Ga-substituted 3C-SiC (F-43m, 1.56% of the C sublattice, dopant concentration 7.6×10²⁰ cm⁻³), periodic array of neutral dopants, at the undoped r2SCAN lattice, no spin-orbit coupling / r2SCAN meta-GGA (remark: not checked against measurements) / calculated mean energy of the minority-spin Ga p level in the gap (above the valence band edge): 1.15 eV / calculated bottom of the minority-spin Ga p level in the gap (above the valence band edge): 0.80 eV / calculated top of the minority-spin Ga p level in the gap (above the valence band edge): 1.41 eV / filling of the minority-spin Ga p level in the gap: 67 % / share on Ga of the minority-spin Ga p level in the gap: 30 %